First-principles data

dizirconium silicide (Zr2Si) (space group I4/mcm), Y replacing Zr, 6.25% Y substitution
functional: PBEsol
average DOS within approximately ±0.4 eV of the Fermi level: 0.679 states/eV per atom

sodium orthotitanate (Na4TiO4) (space group P-1), neutral missing O atom (site 4 of 4), supercell size: 36 atoms
functional: HSE06
calculated largest E_g near the Fermi energy: 2.928 eV
calculated energy of the lowest unoccupied state relative to the highest occupied state: 2.024 eV

Hg2ZnSTe2 (space group P3m1)
functional: Stillinger-Weber (force field)
lowest q = 0 optical phonon frequency ν_opt (minus sign if imaginary): 36.34 cm-1

orthorhombic GeS (space group Pnma), sheet, 1 layer
functional: PET-MAD-S 1.6 (machine-learned potential)
remark: doubtful: it includes the strain energy of another functional's geometry
ΔE_f: -0.22 eV per atom

V4PS8 (space group F-43m), In substituting for V, 1 in 8
functional: BEEF-vdW
remark: doubtful: it includes the strain energy of another functional's geometry
substitution energy E_sub: 1.26 eV

La2FeAlC (space group P4/mmm)
functional: MACE-MPA-0 (machine-learned potential)
modulus of rigidity (Hill average): 31.19 GPa
isotropic Young's modulus in the Voigt–Reuss–Hill (VRH) scheme: 81.76 GPa
second-order elastic constant C11: 125.7 GPa
second-order elastic constant C12: 34.81 GPa
second-order elastic constant C13: 36.43 GPa
second-order elastic constant C33: 192.3 GPa

Sn5Ge2Si9 (space group P1), neutral Si vacancy (site 6 of 9), 32-atom cell, from the pure elements
functional: HSE06
remark: doubtful: it includes the strain energy of another functional's geometry
formation energy: 2.16 eV

barium hafnium sulfide (BaHfS3) (space group R-3c), neutral missing Ba atom, 30-atom supercell, elemental reference states
functional: LDA
remark: doubtful: it includes the strain energy of another functional's geometry
formation energy: 7.48 eV

CrMn2Co (space group P4/mmm), (110) surface plane, film 6.0 angstroms in thickness
functional: optPBE-vdW
remark: doubtful
average DOS within approximately ±0.2 eV of the Fermi level: 0.941 states/eV per atom
spin polarization around the Fermi energy: -0.69 %
highest spin moment of any atom: 2.801 μ_B

PdAu4 (space group I4/m)
functional: r2SCAN
average DOS within approximately ±0.4 eV of the Fermi level: 0.304 states/eV per atom

Hf2VTe6 (space group C2/m), sheet, 2 layers
functional: PBEsol
work function Φ: 4.98 eV

GaAl5N5P (space group R3), Ge substituting for Al (site 1 of 3), 1 in 10
functional: PBEsol
remark: doubtful
total magnetic moment per cell: 0.727 μ_B
highest spin moment of any atom: 0.154 μ_B

ordered Ga0.5Al0.5P0.875As0.125 (space group P1), neutral antisite Al on the Ga sublattice (site 2 of 4), 32-atom supercell, elemental reference states
functional: LDA
remark: doubtful: it includes the strain energy of another functional's geometry
formation energy: -0.44 eV

MnFe3Se4F4 (space group P3m1)
functional: SevenNet-l3i5 (machine-learned potential)
remark: doubtful: it includes the strain energy of another functional's geometry
energy relative to the composition-weighted average of MnSeF and FeSeF in their P3m1 forms: 2.358 meV atom⁻¹

silver(I) chloride (AgCl), (001)-oriented film, roughly 8 angstroms thick
functional: HSE06
calculated minimum direct energy gap: 4.181 eV

MgRu2Al3 (space group P4/mmm)
functional: HISS
remark: doubtful
average DOS within approximately ±0.4 eV of the Fermi level: 0.156 states/eV per atom

Ta2AgAl3 (space group P63/mmc), (10-10) surface plane, film 13.4 angstroms in thickness
functional: r²SCAN+SOC
remark: doubtful: it includes the strain energy of another functional's geometry
surface energy: 2.18 J/m²

ZnAl2SiAs4 (space group I-42m)
functional: LDA
ΔE_f: -0.33 eV per atom

ScInGa2O6 (space group Cm), neutral missing Ga atom (4-fold site), supercell size: 30 atoms
functional: r²SCAN+rVV10
total magnetic moment per cell: 3 μ_B
highest spin moment of any atom: 0.816 μ_B

IrPtSn4 (space group P4/mmm)
functional: vdW-DF-cx
remark: doubtful: it includes the strain energy of another functional's geometry
ΔE_f: -0.43 eV per atom

Mn2Ga3 (space group P4/m), (100) surface plane, film 9.0 angstroms in thickness
functional: HSE06
net magnetic moment μ: 1.54 μB/atom

BaMg2Sb2 (space group C2/c), Te replacing Sb, substitution level 1/16
functional: PBEsol
substitution energy E_sub: 0.01 eV

Ba2SrFeSn2O9 (space group P3m1)
functional: r²SCAN+rVV10
remark: doubtful: it includes the strain energy of another functional's geometry
ΔE_f: -2.44 eV per atom

Co4ZnSi3 (space group R3), neutral missing Si atom, supercell size: 32 atoms
functional: PBEsol
remark: doubtful
total magnetic moment per cell: 1.114 μ_B